{"compound": "Ir2Si", "space_group": "Pnma", "method": "r2SCAN", "formation enthalpy [eV atom⁻¹]": -0.5}
{"compound": "Au8 Ga2 Sb1", "space_group": "#12", "method": "PBEsol", "formation enthalpy [eV atom⁻¹]": -0.1}
{"compound": "Bi1 Ni1 Zr1", "space_group": "#63", "system": "2D sheet, 1 ML", "method": "HSE06+D3(BJ)", "remark": "doubtful: it includes the strain energy of another functional's geometry", "formation enthalpy [eV atom⁻¹]": -0.3}
{"compound": "Ba1 In1", "space_group": "#63", "method": "HSE06", "remark": "doubtful: it includes the strain energy of another functional's geometry", "formation enthalpy [eV atom⁻¹]": -0.5}
{"compound": "Au3 Ca2 Ga4 In1", "space_group": "#115", "method": "PBEsol", "formation enthalpy [eV atom⁻¹]": -0.5}
{"compound": "Cl1 Hg1 Te1", "space_group": "#2", "method": "r²SCAN+D3(BJ)", "formation enthalpy [eV atom⁻¹]": -0.5}
{"compound": "Sr5AgO6", "space_group": "C2/m", "method": "HSE06", "remark": "doubtful: it includes the strain energy of another functional's geometry", "formation enthalpy [eV atom⁻¹]": -2.2}
{"compound": "La2 Mo1 O6", "space_group": "#142", "method": "WC", "remark": "doubtful: it includes the strain energy of another functional's geometry", "formation enthalpy [eV atom⁻¹]": -3.1}
{"compound": "Ga3 Pu2 Zn1", "space_group": "#166", "method": "r2SCAN", "formation enthalpy [eV atom⁻¹]": -0.5}
{"compound": "In2BiSbO8", "space_group": "Immm", "method": "LDA", "remark": "doubtful: it includes the strain energy of another functional's geometry", "formation enthalpy [eV atom⁻¹]": -1.6}
{"compound": "Ba1 La2 Se3", "space_group": "#164", "method": "AM05", "remark": "doubtful: it includes the strain energy of another functional's geometry", "formation enthalpy [eV atom⁻¹]": -2.1}
{"compound": "Co2 Hf1 Si4 Ti1 Zr2", "space_group": "#21", "method": "LDA", "remark": "doubtful: it includes the strain energy of another functional's geometry", "formation enthalpy [eV atom⁻¹]": -0.6}